First-principles data

Within DFT-PBEsol, Zr8Cr2FePt (space group C222) is found to have a mean distance from Cr to its 10 nearest neighbours of 2.754 Å.